ScHfNb₂C₄ (R3m)
functional: r2SCAN
energy of formation: -0.78 eV per atom